According to r²SCAN, Ni2AsTe (P-6m2, No. 187) has a magnetic moment per atom of 0.00 μB per atom.
According to HSE, MgPH (P2_1/m, No. 11) has a valence-band Nv*K* at the HSE06 level of 3.3, a HSE06 hole effective mass along the lightest direction of 0.47 m₀, a minimum vertical separation between the two highest valence bands near the VBM (HSE06) of 0.00 eV, an assured Nv*K* for holes (HSE06) of 3.3 and an assured HSE06 hole DOS effective mass of 1.87 m₀.
At the r²SCAN+rVV10 level, the (11-20) facet of SrPb2SbAs (R3m, No. 160) shows a surface energy γ of 0.71 J/m^2.
According to r²SCAN, a neutral B vacancy in Li3BN2 (P21/c) (B-rich) has an E_form of 5.13 eV.
At the r²SCAN level, Ni2CoO6 (Pnnm, No. 58) shows a mass density of 5.90 g cm⁻³, an energy relative to competing phases of 80 meV per atom, a cohesive energy Ec of 4.34 eV atom⁻¹ and a Fermi-level density of states of 0.27 per eV per atom.
According to r²SCAN, MgAl6SiAs8 (Pmn21) has a volume of 23.0 Å3/atom.
According to r²SCAN, Lu2BeS4 (Pnma, No. 62) has a bulk modulus B0 of 78 GPa.
According to r²SCAN+U, Ba4Mn4MoO3(PO4)(P2O7)3 (P1, No. 1) has a computed lowest direct bandgap of 2.19 eV and a computed band-gap energy (incl. SOC) of 2.18 eV.
According to r²SCAN, the (3 1 0) facet of hafnium titanate (I4_1/amd, No. 141) has a surface energy γ of 1.02 J/m^2.
According to GGA-PBEsol, a neutral missing O atom (Va_O) in trilithium vanadate (I-42m, No. 121) (O-rich chemical potentials) has an E_form of 5.52 eV.
At the DD-r²SCANH with spin-orbit coupling level, HgBe2Se3 (C222_1, No. 20) shows a computed bandgap energy of 2.62 eV.
According to r²SCAN, In3Zr9N10 (P-3m1, No. 164) has a mass density of 7.04 g cm⁻³, an energy relative to competing phases of 37 meV per atom, a cohesive energy Ec of 6.44 eV atom⁻¹ and a Fermi-level density of states of 0.19 per eV per atom.
At the r²SCAN level, Hf2GaC (R-3m, No. 166) shows a mass density of 11.30 g cm⁻³, an energy relative to competing phases of 43 meV per atom, a cohesive energy Ec of 6.62 eV atom⁻¹ and a Fermi-level density of states of 0.25 per eV per atom.
At the r²SCAN+rVV10 level, NH4In4I5 (P-4, No. 81) shows a mass density of 4.99 g cm⁻³ and a cohesive energy Ec of 2.76 eV atom⁻¹.
According to r²SCAN+U, KMn2(PO4)3 (R-3c, No. 167) has a modulus of rigidity (G) of 69 GPa and a modulus of elasticity in tension of 175 GPa.
According to r²SCAN, the (11-23) facet of Ca2AlSbO6 (R-3, No. 148) has an IP of 5.16 eV.